Calculated properties

HSE06 ΔSCF on r²SCAN geometries run on InGaZnO4 (amorphous, quench rate = 3 K/ps), In atom (with a share of the trapped electrons; neighbours O at 2.06, 2.11, 2.14 and 2.25 Å; nearest metal Ga at 2.77 Å; 1.98 Å from the defect) at an O vacancy (charge 0; the missing O was bonded to 2 In, 1 Ga and 1 Zn; nearest metals Ga at 1.5 Å, Zn at 1.8 Å, In at 2.0 Å, In at 2.5 Å and Zn at 3.3 Å) (remark: not checked against measurements; a learned potential made the glass) finished: core-level In 3d binding-energy shift (relative to its element's mean in the defect-free film) = -0.17 eV